{"formula": "low-density amorphous InGaZnO4 (4.75 g/cm³)", "case": "O atom (bonded to 1 In, 1 Ga and 2 Zn; 2.67 Å from the defect) at an O vacancy holding one H (charge +1; as H on metal; the missing O was bonded to 2 In, 1 Ga and 1 Zn; nearest metals Ga at 2.0 Å, In at 2.0 Å, In at 2.5 Å, Zn at 2.8 Å and Zn at 3.5 Å)", "xc": "r²SCAN", "remark": "such values missed their lab check; a learned potential made the glass; the sign means little, as η is near 1", "quadrupole coupling C_Q of ¹⁷O [MHz]": 2.34, "field-gradient asymmetry η": 1}